Computed values

[LDA] polar o-HfO₂ with 12.5% of the cations replaced by Ti, (111) layer biaxially strained by 0%, one Hf₂₈Ti₄O₆₄ quasirandom cell, no configurational averaging (remark: not checked against measurements): mean static permittivity (at fixed strain) = 24.4, static permittivity normal to the film (at fixed strain) = 24.5, mean optical permittivity = 5.48, static permittivity along the long axis a (at fixed strain) = 22.0, static permittivity along b (at fixed strain) = 27.3, static permittivity along the polar axis c (at fixed strain) = 24.0
[r2SCAN+rVV10] dual cation-doped m-HfO₂ (P21/c) with La on 6.25% and Al on 6.25% of cation sites and charge-compensating vacancies on 3.12% of O sites, fully relaxed, single Hf₂₈La₂Al₂O₆₂ SQS (remark: linear only in small fields): mean static permittivity (at fixed strain) = 20.8, lowest principal static permittivity (at fixed strain) = 16.6, middle principal static permittivity (at fixed strain) = 19.7, highest principal static permittivity (at fixed strain) = 26.2
[LDA] TiO₂ in the rutile structure with Ti partially replaced by In and Mo (2 and 1, respectively, in 8 formula units), most stable configuration found, fully relaxed cell, orthorhombic Imm2, parent rutile axes with a ≤ b, monodomain, constant strain, T = 0 K (remark: the same calculation in r2SCAN+rVV10 missed its lab check; the cell is polar, so this may be a frozen ferroelectric's response; undoped rutile TiO2 comes out much too soft): mean static permittivity = 59.6, static permittivity along a = 61.1, static permittivity along b = 61.1, static permittivity along c = 56.7
[HSE06] tetragonal (P42/nmc) HfO₂ with Zr on 75% of the cation sites, the dopants occupying adjacent cation planes in turn, normal to the c axis of the polar phase, unstrained Zr₂₄Hf₈O₆₄ supercell (remark: the same calculation in r2SCAN+rVV10 missed its lab check): mean static permittivity (at fixed strain) = 57.1, lowest principal static permittivity (at fixed strain) = 18.1, middle principal static permittivity (at fixed strain) = 75.8, highest principal static permittivity (at fixed strain) = 77.4
[r2SCAN+rVV10] tetragonal (P42/nmc) Hf₀.₅Zr₀.₅O₂:Ba with Ba at a cation-site fraction of 6.25% and compensating V_O at an O-site fraction of 3.12%, lattice-matched to the polar phase's (111) plane under +2% biaxial strain, own minimum-energy orientation, cation disorder from a single Hf₁₅Zr₁₅Ba₂O₆₂ SQS (remark: this method missed its lab check; the tetragonal cell is distorted, and is tetragonal only on average): mean static permittivity (at fixed strain) = 33.5, static permittivity normal to the film (at fixed strain, with its fourfold axis at about 55° to the film's normal) = 26.7, lowest principal static permittivity (at fixed strain) = 24.0, middle principal static permittivity (at fixed strain) = 29.0, highest principal static permittivity (at fixed strain) = 47.4
[LDA] Zr-substituted anatase TiO₂ (1 Zr on Ti sites per 16 formula units), stress-free, space group P-4m2, the ideal anatase cell's axes a ≤ b, single domain at 0 K and fixed strain (remark: the same calculation in r2SCAN+rVV10 missed its lab check): mean static permittivity = 46.7, static permittivity along a = 56.8, static permittivity along b = 56.8, static permittivity along c = 26.3
[LDA] tetragonal (P42/nmc) Hf₀.₅Zr₀.₅O₂:Ba with Ba at a cation-site fraction of 3.12% and compensating V_O at an O-site fraction of 1.56%, lattice-matched to the polar phase's (111) plane under +1% biaxial strain, own minimum-energy orientation, cation disorder from a single Zr₁₆Hf₁₅BaO₆₃ SQS (remark: the same calculation in r2SCAN+rVV10 missed its lab check; the tetragonal cell is distorted, and is tetragonal only on average): mean static permittivity (at fixed strain) = 33.1, static permittivity normal to the film (at fixed strain, with its fourfold axis at about 55° to the film's normal) = 31.7, lowest principal static permittivity (at fixed strain) = 28.1, middle principal static permittivity (at fixed strain) = 31.0, highest principal static permittivity (at fixed strain) = 40.2
[r2SCAN] N-doped m-ZrO₂ (P21/c), 3.12% of anion sites substituted, with 1.56% compensating O vacancies, pseudomorphic to the polar phase's (001) plane biaxially strained by +2%, adopting its own minimum-energy orientation, Zr₃₂O₆₁N₂ cell (remark: not checked against measurements): mean static permittivity (at fixed strain) = 20.1, static permittivity normal to the film (at fixed strain, with its long axis in the film's plane and its twofold axis in the film's plane) = 22.1, mean optical permittivity = 4.92, lowest principal static permittivity (at fixed strain) = 17.3, middle principal static permittivity (at fixed strain) = 20.9, highest principal static permittivity (at fixed strain) = 22.2
[r2SCAN+rVV10 with PBEsol's Born charges and ε∞] (111)-stacked superlattice of SrO and BaO, both in the sodium chloride structure, layers 1 and 1 cation planes thick, unstressed R-3m cell, pseudo-cubic axes ordered a ≤ b ≤ c, one domain at 0 K, strain held fixed (remark: not checked against measurements): mean static permittivity = 28.0, static permittivity normal to the layers = 27.2, static permittivity along a = 28.0, static permittivity along b = 28.0, static permittivity along c = 28.0
[LDA] monoclinic (P21/c) Hf0.5Zr0.5O2 with V on 12.5% of the cation sites and N on 6.25% of the anion sites, stress-free, one quasi-random Hf14Zr14V4O60N4 cell: mean static permittivity (at fixed strain) = 20.1, lowest principal static permittivity (at fixed strain) = 16.2, middle principal static permittivity (at fixed strain) = 21.6, highest principal static permittivity (at fixed strain) = 22.6
[HSE06] polar o-Hf₀.₅Zr₀.₅O₂ with 12.5% of the cations replaced by Yb and 3.12% of the O sites left vacant as compensation, fully relaxed, single Hf₁₄Zr₁₄Yb₄O₆₂ SQS: mean static permittivity (at fixed strain) = 23.9, static permittivity along the long axis a (at fixed strain) = 19.9, static permittivity along b (at fixed strain) = 23.7, static permittivity along the polar axis c (at fixed strain) = 28.2
[PBEsol] monoclinic (P21/c) Hf0.5Zr0.5O2 with Ce on 6.25% of the cation sites, clamped to the polar phase's (001) plane at +3% biaxial strain, in its own lowest orientation, one quasi-random Hf15Zr15Ce2O64 cell (remark: not checked against measurements): mean static permittivity (at fixed strain) = 20.7, static permittivity normal to the film (at fixed strain, with its long axis in the film's plane and its twofold axis in the film's plane) = 22.9, mean optical permittivity = 5.26, lowest principal static permittivity (at fixed strain) = 17.8, middle principal static permittivity (at fixed strain) = 21.4, highest principal static permittivity (at fixed strain) = 22.9
[LDA] Sn-substituted anatase TiO₂ (1 Sn on Ti sites per 8 formula units), (101) film at +2% biaxial strain, space group Cm, the ideal anatase cell's axes, single domain at 0 K and fixed strain (remark: the same calculation in r2SCAN+rVV10 missed its lab check): mean static permittivity = 52.5, static permittivity normal to the film = 38.2, static permittivity along a = 42.6, static permittivity along b = 91.0, static permittivity along c = 23.9
[PBEsol] tetragonal (P42/nmc) HfO2 with Cr on 12.5% of the cation sites and compensating vacancies on 3.12% of the O sites, stress-free, one quasi-random Hf28Cr4O62 cell (remark: the same calculation in r2SCAN+rVV10 missed its lab check; the tetragonal cell is distorted, and is tetragonal only on average; the gap is narrow, which makes responses unsure): mean static permittivity (at fixed strain) = 27.0, lowest principal static permittivity (at fixed strain) = 21.9, middle principal static permittivity (at fixed strain) = 28.9, highest principal static permittivity (at fixed strain) = 30.2
[PBEsol] polar orthorhombic (Pca21) ZrO2 with Al on 12.5% of the cation sites and compensating vacancies on 3.12% of the O sites, with the dopants filling adjacent cation planes in turn, normal to the polar phase's b axis, stress-free, Zr28Al4O62 cell (remark: the polar phase is strongly distorted; linear only in small fields): mean static permittivity (at fixed strain) = 32.0, static permittivity along the long axis a (at fixed strain) = 21.5, static permittivity along b (at fixed strain) = 29.8, static permittivity along the polar axis c (at fixed strain) = 44.6
[LDA] monoclinic (P21/c) HfO2 with Sn on 6.25% of the cation sites and uncompensated vacancies on 3.12% of the O sites, stress-free, one quasi-random Hf30Sn2O62 cell (remark: not checked against measurements): mean static permittivity (at fixed strain) = 18.6, mean optical permittivity = 5.22, lowest principal static permittivity (at fixed strain) = 15.6, middle principal static permittivity (at fixed strain) = 19.4, highest principal static permittivity (at fixed strain) = 20.8